DFT results

m-HfO2, Ir interstitial (Ir_i), net spin moment: 0 μB for charge +3, 1 μB for charge +2
functional: HISS
remark: a lower electronic state was found; an unsure charge correction; such values missed their lab check
classical (Franck-Condon) emission energy for radiative electron capture at charge +3: 1.34 eV
vertical defect-to-conduction-band transition energy, initial charge +2: 6.21 eV